Simulation summary

* monoclinic zirconium titanate (ZrTiO4) in C2/m, (001) facet, 7.2 Å film: DFT-HSE06 VBM depth below vacuum 7.20 eV
* (11-20)-oriented rhombohedral In2Cd2O5 surface in R3m, 3.5 Å film: DFT-r2SCAN CBM depth below vacuum 4.66 eV
* (110)-oriented B2 PdCa surface, 7.4 Å film: DFT-PBEsol calculated Eg 0.00 eV
* rhombohedral Ti2MgC in R3m, N-for-C substitution, 1 in 7: DFT-HSE06 ΔE_sub -1.90 eV
* monoclinic strontium molybdate (SrMoO4) in P2_1/c, (001) facet, 10.5 Å film: DFT (LDA) CBM depth below vacuum 3.46 eV
* (11-20)-oriented hexagonal AlYCO surface in P6_3mc, 5.1 Å film: DFT-HSE06 average nearest-neighbour interatomic distance 1.934 angstrom, vertical distance between the film's topmost and bottommost nuclei 3.453 angstrom, smallest interatomic separation 1.728 angstrom
* tetragonal NbTaCu6Se8 in I-4m2, P-for-Se substitution (next to 3 Cu and 1 Ta), 1 in 16: r2SCAN+D3(BJ) (remark: doubtful: it includes the strain energy of another functional's geometry) ΔE_sub 1.56 eV
* monoclinic BiLa6Se5 in C2/m, Cl-for-Se substitution (site 1 of 3), 1 in 15: DFT-HSE06 (remark: doubtful: it includes the strain energy of another functional's geometry) ΔE_sub 1.14 eV